DFT results

SiH2Cl2 adsorbed on a silicon-terminated Mo3Si(110) slab precovered with 14.8 fluorine atoms per nm², surface cell area 1.35 nm² | RPBE//rev-vdW-DF2 (remark: the same calculation in rev-vdW-DF2 missed its lab check on clean surfaces; the surface itself rearranges; the layer rearranges into a lower form than its reference; it may split as it lands; may include a further rebuilding of the surface) | adsorption energy, with more negative values meaning stronger binding: 0.12 eV
MoCl4 adsorbed on Mo(321) with a precoverage of 12.6 NH nm⁻², surface cell area 1.11 nm² | r²SCAN+rVV10//rev-vdW-DF2 (remark: the same calculation in rev-vdW-DF2 missed its lab check on clean surfaces; it may split as it lands) | adsorption energy, with more negative values meaning stronger binding: -5.06 eV
CH3(ads) on Ir(111) with an initial acetylacetonate coverage of 1.9 per nm², 1.61 nm² cell, acac: acetylacetonate | optB88-vdW//rev-vdW-DF2 (remark: the same calculation in rev-vdW-DF2 missed its lab check on clean surfaces) | adsorption energy, with more negative values meaning stronger binding: -2.21 eV
AlCl3 adsorbate on the Al termination of RuAl(100) with an existing PF3 adlayer (1.9 PF3 nm⁻²), surface cell area 1.07 nm² | rev-vdW-DF2 (remark: this method missed its lab check on clean surfaces) | adsorption energy, with more negative values meaning stronger binding: -2.47 eV | ΔΔE_ads vs. clean surface (positive = weaker binding): 0.07 eV
NH2 adsorbed on Si(111)-(1×1)-F with monolayer F termination of the top Si atoms, adsorbed without dissociation, 0.87/nm² | rev-vdW-DF2//r²SCAN+rVV10 (remark: not checked against measurements; an idealized termination) | Ead (negative values indicate attraction to the surface): -1.93 eV